{"formula": "SNAS (Sr3Al3NbSi2O14)", "case": "(10-10)-oriented surface", "xc": "the study of adsorption in HSE06 (starting from r2SCAN's structures)", "ΔE_ads(CO) at the HSE06 level [eV]": -0.24}
{"formula": "AgIn3As2S2 (001) surface", "sg": "P-4m2, #115", "xc": "the study of adsorption in HSE06 (starting from r2SCAN+rVV10's structures)", "ΔE_ads(CO) at the HSE06 level [eV]": -0.06}
{"formula": "Cu4S3I (0001) surface", "sg": "P3m1, #156", "case": "slab: large", "xc": "the study of adsorption in HSE06 (starting from r2SCAN+rVV10's structures)", "ΔE_ads(CO) at the HSE06 level [eV]": -0.60}
{"formula": "Rb2LiMoCl6 (111) surface", "sg": "Fm-3m, #225", "xc": "the study of adsorption in HSE06 (starting from r2SCAN's structures)", "ΔE_ads(CO) at the HSE06 level [eV]": -0.24}
{"formula": "Sr2ScCrAsO3 (001) surface", "sg": "P4/nmm, #129", "xc": "the study of adsorption in HSE06 (starting from r2SCAN's structures)", "ΔE_ads(CO) at the HSE06 level [eV]": -0.57}
{"formula": "LaBi3O4Br4 (001) surface", "sg": "C2/m, #12", "case": "slab: large", "xc": "the study of adsorption in HSE06 (starting from r2SCAN+rVV10's structures)", "ΔE_ads(CO) at the HSE06 level [eV]": -0.14}
{"formula": "Ti2Si2O7", "sg": "C2/m", "case": "(110) surface", "xc": "the study of adsorption in HSE06 (starting from r2SCAN's structures)", "ΔE_ads(CO) at the HSE06 level [eV]": -0.54}
{"formula": "Ti2MoZn (001) surface", "sg": "P4/mmm, #123", "xc": "the study of adsorption in HSE06 (starting from r2SCAN's structures)", "ΔE_ads(CO) at the HSE06 level [eV]": -3.239}
{"formula": "Sc2TiO5 (110) surface", "sg": "Cmc2_1, #36", "xc": "the study of adsorption in HSE06 (starting from r2SCAN's structures)", "ΔE_ads(CO) at the HSE06 level [eV]": -0.33}
{"formula": "SrYCuTe3 (130) surface", "sg": "Cmcm, #63", "case": "slab: large", "xc": "the study of adsorption in HSE06 (starting from r2SCAN's structures)", "ΔE_ads(CO) at the HSE06 level [eV]": -0.48}
{"formula": "Hf4SiC2 (130) surface", "sg": "Cmcm, #63", "xc": "the study of adsorption in HSE06 (starting from r2SCAN's structures)", "ΔE_ads(CO) at the HSE06 level [eV]": -2.045}
{"formula": "NbP", "sg": "I41md", "case": "(103) surface", "xc": "the study of adsorption in HSE06 (starting from r2SCAN+rVV10's structures)", "ΔE_ads(CO) at the HSE06 level [eV]": -2.70}
{"formula": "ZrTi5N2 (0001) surface", "sg": "P3m1, #156", "xc": "the study of adsorption in HSE06 (starting from r2SCAN's structures)", "ΔE_ads(CO) at the HSE06 level [eV]": -4.374}
{"formula": "RuSbS", "sg": "P21/c", "case": "(010) surface", "xc": "the study of adsorption in HSE06 (starting from r2SCAN+rVV10's structures)", "ΔE_ads(CO) at the HSE06 level [eV]": -1.93}
{"formula": "Cu2ZnIn2S5 (010) surface", "sg": "Cm, #8", "xc": "the study of adsorption in HSE06 (starting from r2SCAN+rVV10's structures)", "ΔE_ads(CO) at the HSE06 level [eV]": -0.48}
{"formula": "chalcopyrite LiInTe2 (110) surface", "xc": "the study of adsorption in HSE06 (starting from r2SCAN+rVV10's structures)", "ΔE_ads(CO) at the HSE06 level [eV]": -0.28}